DFT (r2SCAN) run on ordered Hf0.5Ti0.5WO4 (Imm2), (100) facet, 10.1 Å film finished: density of states N(E) averaged over approximately E_F ± 0.2 eV = 0.298 states/eV per atom
r²SCAN+rVV10 run on CMn4 (Pm-3m), Si_C, 1 in 7 finished: density of states N(E) averaged over approximately E_F ± 0.4 eV = 0.736 states/eV per atom, spin polarisation of the electronic states near the Fermi level = -39.68 %, net μ_spin per cell = 99.58 μB, maximum local spin moment = 4.178 μB
OFR2 run on ScTaAl4 (F-43m), neutral Sc-on-Al antisite, 24-atom cell finished: density of states N(E) averaged over approximately E_F ± 0.4 eV = 0.414 states/eV per atom
PET-MAD-S 1.6 (machine-learned potential) run on V2MoSi (Ama2), (110) surface, 3.8 Å film finished: E_surf = 2.77 J m-2